{"formula": "[WO2(C6H4NO2)(OH)2]- in aqueous media", "case": "distorted octahedral, singlet, ligand bound by 1 carboxyl O and 1 ring N; ligand, in any protonation state: picolinate", "xc": "B3LYP-D4/C-PCM with no outer waters", "bond length from W to the ligand's carboxyl O [Å]": 2.208, "bond length from W to the ligand's ring N [Å]": 2.366, "bond length from W to oxo [Å]": 1.748, "bond length from W to hydroxide [Å]": 1.964}